Calculated properties

Formula, Symmetry, System, Functional, Remark, γ_surf [J m-2]
orthorhombic ZrGa2, "Cmmm, No. 65", "(010) face, 13.0 Å film", MACE-MPA-0 (machine-learned potential), -, 1.30
orthorhombic TiIrSi2, "Pmn2_1, No. 31", "(100) face, 3.9 Å film", DFT (r2SCAN), doubtful: it includes the strain energy of another functional's geometry, 1.56
cubic CuS2 (copper disulphide), "Pa-3, No. 205", "(001) face, 5.7 Å film", PET-OMat-S (machine-learned potential), -, 0.12
tetragonal silicon(IV) sulfide, -, "(110) face, 14.0 Å film", MS2, doubtful: it includes the strain energy of another functional's geometry, 0.68